Crystal; Symmetry; Case; Method; Remark; Classical barrier for electron capture at charge state +1 (configuration-coordinate diagram) [eV]
α-quartz SiO2; P3221; P on Si's site next to P on Si's site, net spin 1 μB at charge +1 and 0 μB at charge 0; HSE06 hybrid DFT; "one charge is never the lowest (negative U); one vibration describes it poorly; from an extrapolated curve; such barriers missed their lab check, and real ones can be far lower"; 0.41